First-principles data

According to LDA, CoRhSnTi(110) (space group F-43m) (4.4 Å thick layer) (remark: not the ground state) has a magnetic moment of 0.0 μB/atom.
At the HSE06 level, CoF16Mg4NiZn2 (space group P-1) shows a magnetic moment of 0.2 μB/atom.
According to r²SCAN, Cu4NiPt5(110) (space group P4/mmm) (3.8 Å thick layer) has a magnetic moment of 0.3 μB/atom.
According to r2SCAN+rVV10, Co3Ir5Ru4 (space group C2) has a magnetic moment of 0.4 μB/atom.
At the HSE12 level, GeMnPr (space group P4/nmm) shows a magnetic moment of 2.3 μB/atom.
At the BEEF-vdW level, Fe2Pd6V (space group Fmmm) (remark: doubtful) shows a magnetic moment of 0.6 μB/atom.
According to rVV10, a two-dimensional crystal of MnPt2Se6 (space group C2/m) (2-layer-thick film) has a magnetic moment of 0.3 μB/atom.
According to PBEsol, the (010) surface of Mn2Fe2Co (space group Fmmm) (7.9 Å film) has a magnetic moment of 1.8 μB/atom.
According to HSE06, the (010) surface of FeBi2HfO6 (space group P21/c) (12.0 Å film) has a magnetic moment of 0.4 μB/atom.
At the BEEF-vdW level, Ga4Mn7NiV4 (space group P-43m) (remark: doubtful) shows a magnetic moment of 0.5 μB/atom.
At the optPBE-vdW level, O7V2Y2 (space group C2/m) shows a magnetic moment of 0.2 μB/atom.
According to r²SCAN, a thin (0001)-oriented layer of CoIr4 (~11 Å thick ({111} of the parent cubic lattice), outermost Ir replaced by Ru) has a magnetic moment of 0.4 μB/atom.
At the PBEsol level, Co3Ru2(100) (space group C2/m) (10.9 Å thick layer) (remark: doubtful) shows a magnetic moment of 0.5 μB/atom.
At the r²SCAN level, Co2P2Zr (space group I4/mmm) shows a magnetic moment of 0.3 μB/atom.
At the HSE06 level, Mn3Pd7 (space group C2/m) (remark: not the ground state) shows a magnetic moment of 1.4 μB/atom.
According to r²SCAN, AlCo8(001) (space group I4/mmm) (3.5 Å thick layer) has a magnetic moment of 1.7 μB/atom.